Formula  Case  Theory  Remark  Distance from the vacant site to Hf (the 2 nearest Hf) [Å]  Distance from the vacant site to Hf (the 3rd to 4th nearest Hf) [Å]  Distance from the vacant site to O (the 2 nearest O) [Å]  Distance from the vacant site to O (the 3rd nearest O) [Å]
baddeleyite-type HfO2  V_O, oxygen position with coordination number 4, zero net charge  PBEsol  a lower structure may have been missed; this charge state may not be the stable one  2.13  2.21  2.50  2.56